{"compound": "Cl substituting for Al at the Σ3 (112)[1-10] symmetric tilt grain boundary in RhAl with the CsCl structure", "system": "replacing the least crowded aluminum atom, one solute atom for every 0.87 nm²", "method": "r2SCAN meta-GGA", "remark": "not checked against measurements", "segregation energy from a substitutional site in bulk RhAl (negative if bound) [eV]": -0.61}